Calculated properties

rev-vdW-DF2 predicts that N2H4 adsorbed on Ru(0001) precovered with 1.3 PhEt per nm² (1.59 nm² cell, PhEt: ethylbenzene) has a net charge of the adsorbed species by Bader analysis of 0.12 e, a Δφ on adsorption of -0.53 eV and an ω_max of the adsorbate (harmonic) of 3334 cm⁻¹.